HfO$_2$ (T phase, P42/nmc symmetry) (in-plane lattice fixed to the polar phase's (111) plane at +1% biaxial strain, most stable orientation of this phase) was studied in GGA-PBEsol (remark: not checked against measurements), where its pseudocubic short-axis length equals 5.057 Å, its pseudocubic lattice parameter b$_{pc}$, with a$_{pc}$ ≤ b$_{pc}$ ≤ c$_{pc}$ equals 5.058 Å and its longest pseudocubic axis equals 5.188 Å.
tetragonal (P42/nmc) HfO2 with Mg on 3.12% of the cation sites and compensating vacancies on 1.56% of the O sites (clamped to the polar phase's (111) plane at +2% biaxial strain, in its own lowest orientation, one quasi-random Hf31MgO63 cell) was studied in GGA-PBEsol (remark: not checked against measurements; the tetragonal cell is distorted, and is tetragonal only on average), where its pseudocubic short-axis length equals 5.075 Å, its pseudocubic lattice parameter b$_{pc}$, with a$_{pc}$ ≤ b$_{pc}$ ≤ c$_{pc}$ equals 5.086 Å and its longest pseudocubic axis equals 5.209 Å.
Within DFT-LDA, antipolar orthorhombic (Pbca) ZrO2 with Y on 12.5% of the cation sites and F on 6.25% of the anion sites (stress-free, one quasi-random Zr28Y4O60F4 cell) (remark: not checked against measurements) is found to have a pseudocubic short-axis length of 5.036 Å, a pseudocubic lattice parameter b$_{pc}$, with a$_{pc}$ ≤ b$_{pc}$ ≤ c$_{pc}$ of 5.084 Å and a longest pseudocubic axis of 5.231 Å.
Sn-doped tetragonal ZrO$_2$ (P42/nmc) with 6.25% of the cation sites substituted (zero pressure, one Zr$_{30}$Sn$_2$O$_{64}$ SQS) was studied in DFT-LDA (remark: not checked against measurements), where its pseudocubic short-axis length equals 5.033 Å, its pseudocubic lattice parameter b$_{pc}$, with a$_{pc}$ ≤ b$_{pc}$ ≤ c$_{pc}$ equals 5.036 Å and its longest pseudocubic axis equals 5.122 Å.